Computed values

single gas-phase pair of neutral P and Y atoms, lowest-lying state found, rV(r)/(Z_1Z_2) in atomic units by scalar-relativistic r²SCAN (remark: not checked against measurements) => φ(r = 0.5 Å) 0.0686, φ(r = 0.6 Å) 0.0464, φ(r = 0.7 Å) 0.0334, φ(r = 0.8 Å) 0.0251, φ(r = 0.9 Å) 0.0188, φ(r = 1 Å) 0.0138
single gas-phase pair of neutral Ne and Ga atoms, lowest-lying state found, rV(r)/(Z_1Z_2) in atomic units by scalar-relativistic r²SCAN (remark: not checked against measurements) => φ(r = 2.8 Å) 1.7e-05
an isolated pair of neutral As atoms, lowest electronic state found, the interaction energy over the bare nuclei's repulsion by scalar-relativistic r²SCAN (remark: not checked against measurements) => φ(r = 0.25 Å) 0.176, φ(r = 0.3 Å) 0.137, φ(r = 0.35 Å) 0.106, φ(r = 0.4 Å) 0.0844, φ(r = 0.45 Å) 0.0681, φ(r = 0.5 Å) 0.0550
isolated Ga⁰–Ga⁰ atom pair, lowest-lying state found, rV(r)/(Z_1Z_2) in atomic units by scalar-relativistic r²SCAN (remark: not checked against measurements) => φ(r = 2 Å) -9.71e-05, φ(r = 2.2 Å) -0.000220
single gas-phase pair of neutral Ga and Te atoms, lowest-lying state found, rV(r)/(Z_1Z_2) in atomic units by scalar-relativistic r²SCAN (remark: not checked against measurements; the basis may hold a barely bound electron too tightly) => φ(r = 0.4 Å) 0.0796
single gas-phase pair of neutral Pd and Pb atoms, lowest-lying state found, rV(r)/(Z_1Z_2) in atomic units by scalar-relativistic r²SCAN (remark: not checked against measurements; lacks spin-orbit coupling, which matters here) => φ(r = 1.2 Å) 0.00295, φ(r = 1.3 Å) 0.00207, φ(r = 1.4 Å) 0.00144, φ(r = 1.5 Å) 0.000972, φ(r = 1.6 Å) 0.000638, φ(r = 1.8 Å) 0.000219
single gas-phase pair of neutral Nb and Pt atoms, lowest-lying state found, rV(r)/(Z_1Z_2) in atomic units by scalar-relativistic r²SCAN (remark: not checked against measurements; lacks spin-orbit coupling, which matters here) => φ(r = 1.8 Å) -3.03e-05, φ(r = 2 Å) -0.000173
single gas-phase pair of neutral Cu and Y atoms, lowest-lying state found, rV(r)/(Z_1Z_2) in atomic units by scalar-relativistic r²SCAN (remark: not checked against measurements) => φ(r = 0.6 Å) 0.0372, φ(r = 0.7 Å) 0.0237, φ(r = 0.8 Å) 0.0153, φ(r = 0.9 Å) 0.0102, φ(r = 1 Å) 0.00694, φ(r = 1.1 Å) 0.00477
single gas-phase pair of neutral Nb and Os atoms, lowest-lying state found, rV(r)/(Z_1Z_2) in atomic units by scalar-relativistic r²SCAN (remark: not checked against measurements; lacks spin-orbit coupling, which matters here) => φ(r = 1.8 Å) -0.000145, φ(r = 2 Å) -0.000223
single gas-phase pair of neutral Kr and Tl atoms, lowest-lying state found, rV(r)/(Z_1Z_2) in atomic units by scalar-relativistic r²SCAN (remark: not checked against measurements; lacks spin-orbit coupling, which matters here) => φ(r = 1.8 Å) 0.000548, φ(r = 2 Å) 0.000309, φ(r = 2.2 Å) 0.000172, φ(r = 2.4 Å) 9.28e-05, φ(r = 2.6 Å) 4.75e-05, φ(r = 2.8 Å) 2.21e-05
single gas-phase pair of neutral Ru and Cs atoms, lowest-lying state found, rV(r)/(Z_1Z_2) in atomic units by scalar-relativistic r²SCAN (remark: not checked against measurements) => φ(r = 0.35 Å) 0.0903, φ(r = 0.4 Å) 0.0714, φ(r = 0.45 Å) 0.0580, φ(r = 0.5 Å) 0.0479, φ(r = 0.6 Å) 0.0327, φ(r = 0.7 Å) 0.0220
single gas-phase pair of neutral O and Ru atoms, lowest-lying state found, rV(r)/(Z_1Z_2) in atomic units by scalar-relativistic r²SCAN (remark: not checked against measurements) => φ(r = 0.45 Å) 0.0849, φ(r = 0.5 Å) 0.0699, φ(r = 0.6 Å) 0.0457, φ(r = 0.7 Å) 0.0287, φ(r = 0.8 Å) 0.0178, φ(r = 0.9 Å) 0.0109
an isolated pair of neutral Br and Ba atoms, lowest electronic state found, the interaction energy over the bare nuclei's repulsion by scalar-relativistic r²SCAN (remark: not checked against measurements) => φ(r = 2.2 Å) -0.000104, φ(r = 2.4 Å) -0.000290
an isolated pair of neutral Be and Ta atoms, lowest electronic state found, the interaction energy over the bare nuclei's repulsion by scalar-relativistic r²SCAN (remark: not checked against measurements; lacks spin-orbit coupling, which matters here) => φ(r = 1.3 Å) 0.00296, φ(r = 1.4 Å) 0.00212, φ(r = 1.5 Å) 0.00147, φ(r = 1.6 Å) 0.000988, φ(r = 1.8 Å) 0.000213, φ(r = 2 Å) -0.000441
single gas-phase pair of neutral Cr and Kr atoms, lowest-lying state found, rV(r)/(Z_1Z_2) in atomic units by scalar-relativistic r²SCAN (remark: not checked against measurements) => φ(r = 2 Å) 0.000425, φ(r = 2.2 Å) 0.000218, φ(r = 2.4 Å) 0.000114, φ(r = 2.6 Å) 6.06e-05, φ(r = 2.8 Å) 3.22e-05, φ(r = 3 Å) 1.62e-05
single gas-phase pair of neutral Br and Cs atoms, lowest-lying state found, rV(r)/(Z_1Z_2) in atomic units by scalar-relativistic r²SCAN (remark: not checked against measurements) => φ(r = 1.3 Å) 0.00383, φ(r = 1.4 Å) 0.00289, φ(r = 1.5 Å) 0.00217, φ(r = 1.6 Å) 0.00163, φ(r = 1.8 Å) 0.000860, φ(r = 2 Å) 0.000357
an isolated pair of neutral Co and Ba atoms, lowest electronic state found, the interaction energy over the bare nuclei's repulsion by scalar-relativistic r²SCAN (remark: not checked against measurements) => φ(r = 0.7 Å) 0.0220, φ(r = 0.8 Å) 0.0149, φ(r = 0.9 Å) 0.00994
an isolated pair of neutral Ge and Mo atoms, lowest electronic state found, the interaction energy over the bare nuclei's repulsion by scalar-relativistic r²SCAN (remark: not checked against measurements) => φ(r = 0.3 Å) 0.132, φ(r = 0.35 Å) 0.104, φ(r = 0.4 Å) 0.0818, φ(r = 0.45 Å) 0.0662, φ(r = 0.5 Å) 0.0542, φ(r = 0.6 Å) 0.0343
single gas-phase pair of neutral Cd and La atoms, lowest-lying state found, rV(r)/(Z_1Z_2) in atomic units by scalar-relativistic r²SCAN (remark: not checked against measurements; r2SCAN's free La atom has a configuration that isn't the lowest in CCSD(T)) => φ(r = 3 Å) -3.41e-05
single gas-phase pair of neutral V and Lu atoms, lowest-lying state found, rV(r)/(Z_1Z_2) in atomic units by scalar-relativistic r²SCAN (remark: not checked against measurements; r2SCAN's free V atom has a configuration that isn't the lowest in CCSD(T)) => φ(r = 1.6 Å) 0.000368, φ(r = 1.8 Å) 9.91e-05, φ(r = 2 Å) -2.51e-05, φ(r = 2.2 Å) -0.000121
single gas-phase pair of neutral C and K atoms, lowest-lying state found, rV(r)/(Z_1Z_2) in atomic units by scalar-relativistic r²SCAN (remark: not checked against measurements) => φ(r = 1.4 Å) 0.00395, φ(r = 1.5 Å) 0.00283, φ(r = 1.6 Å) 0.00196, φ(r = 1.8 Å) 0.000176, φ(r = 2 Å) -0.00162, φ(r = 2.2 Å) -0.00279
single gas-phase pair of neutral Be and Re atoms, lowest-lying state found, rV(r)/(Z_1Z_2) in atomic units by scalar-relativistic r²SCAN (remark: not checked against measurements; lacks spin-orbit coupling, which matters here) => φ(r = 1.3 Å) 0.00263, φ(r = 1.4 Å) 0.00168, φ(r = 1.5 Å) 0.000963, φ(r = 1.6 Å) 0.000429, φ(r = 1.8 Å) -0.000194, φ(r = 2 Å) -0.000460
single gas-phase pair of neutral Cr and Os atoms, lowest-lying state found, rV(r)/(Z_1Z_2) in atomic units by scalar-relativistic r²SCAN (remark: not checked against measurements) => φ(r = 0.3 Å) 0.115, φ(r = 0.35 Å) 0.0894, φ(r = 0.4 Å) 0.0695, φ(r = 0.45 Å) 0.0545, φ(r = 0.5 Å) 0.0435, φ(r = 0.6 Å) 0.0284
single gas-phase pair of neutral H and Re atoms, lowest-lying state found, rV(r)/(Z_1Z_2) in atomic units by scalar-relativistic r²SCAN (remark: not checked against measurements; lacks spin-orbit coupling, which matters here) => φ(r = 1 Å) 0.00676, φ(r = 1.1 Å) 0.00327, φ(r = 1.2 Å) 0.000725, φ(r = 1.3 Å) -0.00109, φ(r = 1.4 Å) -0.00232
an isolated pair of neutral P and Kr atoms, lowest electronic state found, the interaction energy over the bare nuclei's repulsion by scalar-relativistic r²SCAN (remark: not checked against measurements) => φ(r = 3 Å) 9.19e-05, φ(r = 3.25 Å) 4.02e-05, φ(r = 3.5 Å) 1.44e-05
single gas-phase pair of neutral P and Ir atoms, lowest-lying state found, rV(r)/(Z_1Z_2) in atomic units by scalar-relativistic r²SCAN (remark: not checked against measurements) => φ(r = 0.25 Å) 0.161, φ(r = 0.3 Å) 0.123, φ(r = 0.35 Å) 0.0963, φ(r = 0.4 Å) 0.0764, φ(r = 0.45 Å) 0.0609, φ(r = 0.5 Å) 0.0488
an isolated pair of neutral Rh and Sb atoms, lowest electronic state found, the interaction energy over the bare nuclei's repulsion by scalar-relativistic r²SCAN (remark: not checked against measurements) => φ(r = 1.4 Å) 0.00185, φ(r = 1.5 Å) 0.00122, φ(r = 1.6 Å) 0.000759, φ(r = 1.8 Å) 0.000214, φ(r = 2 Å) -3.55e-05, φ(r = 2.2 Å) -0.000129
single gas-phase pair of neutral Ni and Au atoms, lowest-lying state found, rV(r)/(Z_1Z_2) in atomic units by scalar-relativistic r²SCAN (remark: not checked against measurements) => φ(r = 0.35 Å) 0.0857, φ(r = 0.4 Å) 0.0665, φ(r = 0.45 Å) 0.0526, φ(r = 0.5 Å) 0.0421, φ(r = 0.6 Å) 0.0268, φ(r = 0.7 Å) 0.0170
single gas-phase pair of neutral Ru and Pb atoms, lowest-lying state found, rV(r)/(Z_1Z_2) in atomic units by scalar-relativistic r²SCAN (remark: not checked against measurements) => φ(r = 0.4 Å) 0.0624, φ(r = 0.45 Å) 0.0490, φ(r = 0.5 Å) 0.0392, φ(r = 0.6 Å) 0.0261, φ(r = 0.7 Å) 0.0176, φ(r = 0.8 Å) 0.0119
single gas-phase pair of neutral In and Sb atoms, lowest-lying state found, rV(r)/(Z_1Z_2) in atomic units by scalar-relativistic r²SCAN (remark: not checked against measurements) => φ(r = 0.35 Å) 0.0902, φ(r = 0.4 Å) 0.0718, φ(r = 0.45 Å) 0.0587, φ(r = 0.5 Å) 0.0485, φ(r = 0.6 Å) 0.0331, φ(r = 0.7 Å) 0.0224
single gas-phase pair of neutral As and Au atoms, lowest-lying state found, rV(r)/(Z_1Z_2) in atomic units by scalar-relativistic r²SCAN (remark: not checked against measurements) => φ(r = 0.8 Å) 0.0117, φ(r = 0.9 Å) 0.00815, φ(r = 1 Å) 0.00566, φ(r = 1.1 Å) 0.00386, φ(r = 1.2 Å) 0.00260, φ(r = 1.3 Å) 0.00174
single gas-phase pair of neutral Si and S atoms, lowest-lying state found, rV(r)/(Z_1Z_2) in atomic units by scalar-relativistic r²SCAN (remark: not checked against measurements) => φ(r = 0.125 Å) 0.437, φ(r = 0.15 Å) 0.384, φ(r = 0.2 Å) 0.297, φ(r = 0.25 Å) 0.234, φ(r = 0.3 Å) 0.189, φ(r = 0.35 Å) 0.158